Calculated properties

C₂H₅* on Ir(111) with C5H5 preadsorbed at 1.9 nm⁻², 1.61 nm² cell by rev-vdW-DF2 (remark: this method missed its lab check on clean surfaces; the layer has a lower arrangement that the search missed; the clean surface's cell may differ in width) → weakening of adsorption relative to the clean surface (positive if weaker) -0.01 eV
adsorbed HI on the ruthenium (0001) surface already bearing 1.9 methylcyclopentadienyl groups per square nanometer, 1.59 nm² cell by optB88-vdW//rev-vdW-DF2 (remark: the same calculation in rev-vdW-DF2 missed its lab check on clean surfaces; an adsorbed state may be short-lived; the clean surface's cell may differ in width) → weakening of adsorption relative to the clean surface (positive if weaker) 0.00 eV